DFT results

## a Si dangling bond (backed by three Si) with N in place of the Si near the interface of SiO2 on Si(001), 0.8 Å into the Si from interface 2
HSE results
remark: one site in one model; not checked against measurements
passivation reaction energy (negative if exothermic) exchanging atoms with N2 molecules and Si (Fermi level at mid-gap of Si): -0.62 eV